DFT results

compound, system, functional, remark, "reaction energy per added molecule (on going from 1.86 to 2.33 per nm², negative if favourable) [eV]", "reaction energy per added molecule (on going from 2.33 to 3.11 per nm², negative if favourable) [eV]"
bare rutile SnO2(110), "ordered monolayer of the thiol C6H5F9S (R-SH → RS* + H*, R = 1H,1H,2H,2H-perfluorohexyl, H* on a surface anion)", optB88-vdW on rev-vdW-DF2 geometries, "not checked against measurements; sensitive to the slab's thickness; a small difference, which magnifies errors", -2.6, -2.3